First-principles data

Compound & Space group & Method & Bulk modulus [GPa] \\
\hline
Sc8CTe4Se3 & R-3m & r2SCAN meta-GGA & 80 \\